Compound & Space group & System & Functional & Remark & Result \\
\hline
NbW3S8 & Pmm2, #25 & - & GFN1-xTB (tight binding) & - & electronic density of states near the Fermi level (within about 0.4 eV) 0.357 states/eV per atom \\
Au2AgIn & P-6m2, #187 & at a pressure of 0.5 GPa & DFT (LDA) & - & electronic density of states near the Fermi level (within about 0.4 eV) 0.315 states/eV per atom \\
LiSr2InSb2 & Pmn21, #31 & +0.75% shear, axes [010] and [001] & DFT-PBE & - & electronic density of states near the Fermi level (within about 0.4 eV) 0.306 states/eV per atom; elastic strain energy 0.075 meV/atom; τ 0.103 GPa \\
Nb2W2Se7Te & Cm & +1.5% biaxial strain in the (100) plane & DFT (LDA) & doubtful & electronic density of states near the Fermi level (within about 0.4 eV) 0.459 states/eV per atom \\
TaNbW2S8 & Pmm2, #25 & - & DFT (LDA) & - & electronic density of states near the Fermi level (within about 0.4 eV) 0.418 states/eV per atom \\
Ga8Te3Se2S3 & P4mm, #99 & - & DFT (LDA) & - & electronic density of states near the Fermi level (within about 0.4 eV) 0.359 states/eV per atom \\
PbSi5C3Ge3 & P3m1, #156 & - & WC & doubtful & electronic density of states near the Fermi level (within about 0.4 eV) 0.273 states/eV per atom \\
CoIrNi2Si8 & R-3m, #166 & +1% [0001] uniaxial strain & DFT-PBEsol & - & electronic density of states near the Fermi level (within about 0.4 eV) 0.210 states/eV per atom; elastic strain energy 1.038 meV/atom; axial stress under uniaxial loading (tensile positive) 2.349 GPa \\
Li6CdIn5 & P3m1, #156 & -2.4% equibiaxial strain in (0001) & PBE+D3(BJ) & doubtful & electronic density of states near the Fermi level (within about 0.4 eV) 0.135 states/eV per atom \\
TiPt3SSe7 & Pm & at 2 GPa & DFT-PBE & - & electronic density of states near the Fermi level (within about 0.4 eV) 0.245 states/eV per atom \\
Hf2ZrTaO8 & Amm2, #38 & - & DFT (r2SCAN) & doubtful: the average over energy may be far from the value at the Fermi level itself, and can even change the other way & electronic density of states near the Fermi level (within about 0.4 eV) 0.320 states/eV per atom \\
Ta2NbN3 & Pmm2, #25 & +1% [010] uniaxial strain & DFT-PBEsol & - & electronic density of states near the Fermi level (within about 0.4 eV) 0.117 states/eV per atom; elastic strain energy 1.439 meV/atom; axial stress under uniaxial loading (tensile positive) 4.401 GPa \\
TaMoS2Se2 & P3m1, #156 & biaxially strained by +3% in the (0001) plane, cell otherwise fixed & optB88-vdW & doubtful: the average over energy may be far from the value at the Fermi level itself, and can even change the other way & electronic density of states near the Fermi level (within about 0.4 eV) 0.379 states/eV per atom \\
PtSSe & P-1, #2 & - & DFT (LDA) & - & electronic density of states near the Fermi level (within about 0.4 eV) 0.202 states/eV per atom \\
Ti5NbO10 & Amm2, #38 & - & DFT-PBEsol & - & electronic density of states near the Fermi level (within about 0.4 eV) 0.549 states/eV per atom \\
HfGa4 & Im-3m & - & DFT-PBE & - & electronic density of states near the Fermi level (within about 0.4 eV) 0.969 states/eV per atom; maximum zone-centre vibrational frequency of the computational cell 231.3 cm-1 \\
KOs2S6 & Fd-3m, #227 & at a pressure of 2 GPa & DFT (r2SCAN) & - & electronic density of states near the Fermi level (within about 0.4 eV) 0.779 states/eV per atom \\
HfFe6Ga6 & Immm, #71 & biaxially strained by +3% in the (001) plane, cell otherwise fixed & DFT (LDA) & - & electronic density of states near the Fermi level (within about 0.4 eV) 0.686 states/eV per atom; degree of spin polarisation around EF -28.84 %; largest atomic spin magnetic moment 1.754 μ_B; elastic strain energy 26.89 meV/atom; average in-plane normal stress (+ tensile, − compressive) 10.73 GPa \\
Ag3CuNi2Sn2 & Pm & -1% biaxial strain in the (001) plane & DFT-PBEsol & - & electronic density of states near the Fermi level (within about 0.4 eV) 0.408 states/eV per atom; elastic strain energy 1.434 meV/atom; average in-plane normal stress (+ tensile, − compressive) -1.558 GPa \\
In2PI & P3m1, #156 & at a pressure of 6 GPa & PBE+D3(BJ) & - & electronic density of states near the Fermi level (within about 0.4 eV) 0.239 states/eV per atom \\
Fe3O4 (triiron tetraoxide) & Fd-3m, #227 & at a pressure of 8 GPa & DFT-PBEsol & doubtful & electronic density of states near the Fermi level (within about 0.4 eV) 0.507 states/eV per atom; degree of spin polarisation around EF -56.01 % \\
CdFeCr4S8 & F-43m, #216 & - & DFT-PBEsol & not the ground state & electronic density of states near the Fermi level (within about 0.4 eV) 0.439 states/eV per atom; degree of spin polarisation around EF -25.80 %; largest atomic spin magnetic moment 3.186 μ_B \\
WRuIr2O8 & Cmmm, #65 & +0.5% equibiaxial strain in (010) & DFT (r2SCAN) & - & electronic density of states near the Fermi level (within about 0.4 eV) 0.359 states/eV per atom \\
Ta2TiC3 & C2/m & -3% uniaxial strain along [100] & DFT-PBE & - & electronic density of states near the Fermi level (within about 0.4 eV) 0.299 states/eV per atom; elastic strain energy 19.07 meV/atom; axial stress under uniaxial loading (tensile positive) -19.59 GPa \\